Computed values

Crystal  Symmetry  Method  Mean interband ε2 from 800 to 2500 nm
CuLa2Ru2  C2/c  r²SCAN  44
Ag4Au5Zn  P4/mmm  r²SCAN  18
AlPtRh6  C2/m  r²SCAN  106
La2Rh5SnZn2  P4/mbm  r²SCAN  26
Au2CuPt3  P-3m1  r²SCAN  36
Al4Ca2InZn3  P-4m2  r²SCAN  22
BaPd4B  P6/mmm  r²SCAN  29
CaPt9Sr2  R-3m  r²SCAN  46
Nb2Co3Zn  P63/mmc  r²SCAN  53
Bi2Pd9Sc  P4/mmm  r²SCAN  42
Nb2AuGa3  P63/mmc  r²SCAN  37
BaGaIn  P-6m2  r²SCAN  21
VCrRh  P4/nmm  r²SCAN  46
Al5MgRh6  Immm  r²SCAN  20
BCu2Ir3Mg3  P-62m  r²SCAN  36
Bi4HfZr3  Pmmn  r²SCAN+rVV10  18